According to PBE+D3(BJ), a 2D sheet of rhombohedral Pt3SeS5 (#146) (1-layer slab) (remark: doubtful) has a valence band maximum below the vacuum level of 6.37 eV.
At the PBEsol level, a (010) slab of monoclinic Zn4S3Se (#8) (3.8 Å thick film) shows a valence band maximum below the vacuum level of 6.21 eV.